With r2SCAN meta-GGA, we obtain for monoclinic Dy2O3 a band center of the strongest IR absorption of 288 cm^-1, an IR intensity of the most intense mode of 867 km/mol, a total integrated IR intensity of 3999 km/mol and a highest LO frequency of the IR-active modes of 632 cm^-1.
With r2SCAN meta-GGA, we obtain for Sr2SnN2 (space group Cmce, #64) (at 300 K) (remark: metallic, and in good metals electrons carry most of the heat; the lattice part leaves out scattering by electrons, so may be too high) a κ_L along a of 4.4 W/m-K, a κ_L,b of 3.6 W/m-K and a lattice thermal conductivity κ_l in the c direction of 2.9 W/m-K.
Calculations on Zn3Te2Se (space group Cc, #9) with r²SCAN + spin-orbit coupling yield an intrinsic S(900 K) along the σ_max axis of -496 μV/K, a 900 K undoped thermopower along the axis of second-highest σ of -588 μV/K and a 900 K undoped thermopower along the axis of third-highest σ of -604 μV/K.
With r²SCAN and r²SCAN+rVV10, we obtain for Sr2OI2 (space group Ibam, #72) an ε_∞ of 3.72, a lattice contribution to the static dielectric constant of 5.48, a refr. index of 1.93, a birefringence magnitude of 0.024, an electronic zero-frequency reflectivity R(0) of 0.101 and an α_el of 17.7 Å³ per formula unit.
Calculations on BaCu4As2 (space group R-3m) with r2SCAN meta-GGA (remark: has imaginary modes) yield a most negative phonon frequency of -45 cm^-1 and a maximum phonon frequency of 212 cm^-1.
With r2SCAN meta-GGA, we obtain for Cu2SiSeS2 (space group Imm2, #44) (at 300 K) a single-grain lattice thermal conductivity κ_l (a axis, 100 nm grain) of 3.3 W/m-K, a κ_L ∥ b (within one 100 nm grain) of 1.9 W/m-K and a lattice thermal conductivity along the c axis within a single 100 nm grain of 1.7 W/m-K.
Calculations on LaMg3Bi3 (space group R-3, #148) with r²SCAN and r²SCAN+rVV10 yield a highest LO frequency of the IR-active modes of 241 cm^-1.
Calculations on hexagonal LaBr3 with r²SCAN+rVV10 yield a centroid of the La-projected phonon DOS of 104 cm^-1 and a centroid of the Br-projected phonon DOS of 110 cm^-1.
With r2SCAN meta-GGA, we obtain for Hf2Pd2AlSb (space group I-42d, #122) an elastic tensor component C11 of 203 GPa, an elastic tensor component C12 of 103 GPa, an elastic tensor component C13 of 101 GPa, an elastic tensor component C33 of 199 GPa, an elastic tensor component C44 of 74.4 GPa and an elastic tensor component C66 of 73.4 GPa.
With r2SCAN meta-GGA, we obtain for CsSi(P2O7)F (space group P21) (at 600 K) a 50% thermal conductivity accumulation frequency at 100 nm grain size of 134 cm^-1 and a 90% thermal conductivity accumulation frequency at 100 nm grain size of 516 cm^-1.
With r2SCAN meta-GGA, we obtain for TlF3 (space group Pnma, #62) a distance between the nearest thallium and fluorine atoms of 2.14 Å.
With PBEsol + spin-orbit coupling, we obtain for YIrSi3 (space group I4mm, #107) an unscreened plasma frequency of 3.9 eV, a root mean square electron velocity on the Fermi surface of 0.61 ×10⁶ m/s, a N_↑(E_F) + N_↓(E_F) of 0.26 per eV per atom, an EPC constant λ of 0.38, a transport e-ph coupling strength (λ_tr) of 0.37 and a phonon energy at which the cumulative transport electron-phonon coupling reaches half its total of 17 meV.
Calculations on NaNpO2(CO3) (space group Pmn21, #31) with r2SCAN meta-GGA yield a centroid of the Na-projected phonon DOS of 158 cm^-1, a centroid of the Np-projected phonon DOS of 135 cm^-1, a centroid of the C-projected phonon DOS of 1012 cm^-1 and a centroid of the O-projected phonon DOS of 465 cm^-1.
Calculations on MgZnSe2 (space group I-42d, #122) (at 300 K) with r²SCAN+rVV10 yield a κ_L along a of 13 W/m-K, a κ_L,b of 13 W/m-K and a lattice thermal conductivity κ_l in the c direction of 13 W/m-K.
With r2SCAN meta-GGA, we obtain for BiCu3S4 (space group I-42m, #121) a centroid of the Bi-projected phonon DOS of 83 cm^-1, a centroid of the Cu-projected phonon DOS of 127 cm^-1 and a centroid of the S-projected phonon DOS of 236 cm^-1.
With r²SCAN+rVV10, we obtain for Ge4Se3S (space group P-1) a maximum phonon frequency of 296 cm^-1, a highest LO phonon frequency at Γ of 294 cm^-1, a mean phonon frequency of 146 cm^-1, a T_D derived from the average phonon frequency of 280 K, a largest phonon band gap of 34 cm^-1 and a zero-point energy correction of 27.1 meV/atom.